Compound  Case  Theory  Remark  Minimum segregation energy over all sites, relative to the most stable bulk Ru site (negative if bound) [eV]
W guest atoms at the symmetric (10-12)[1-210] tilt boundary of hcp Ru  boundary loaded with 1.46 solute atoms per nm²  DFT-r2SCAN  this method missed its lab check  -0.20